Simulation summary

Calculations on Rb2Te3 in Pnma with phonons at Γ and the response to a field (r2SCAN+rVV10) yield a static dielectric constant ε_s (AMSET input) of 12.6 and a polar phonon effective energy ħω_eff of 13 meV. With r2SCAN with independent particles and r2SCANh's gap, where absorption reaches 1 per μm, we obtain for HgP in R3̄m, No. 166 (gap: own, wavelength: 589, thickness: 500) (remark: by direct transitions alone, 0.52 eV above the indirect gap) a photon energy at which the absorption coefficient reaches 1 μm⁻¹ of 1.17 eV. Calculations on Na₈Si₇O₁₈ in R3̄m, No. 166 with DFT-r2SCAN (remark: without LO-TO splitting) yield a maximum zone-center phonon frequency (no LO-TO splitting) of 1122 cm-1. With r2SCAN+U, we obtain for the (101̄0) facet of 4H-Mn₂SrBaO₆ an IP of 4.33 eV.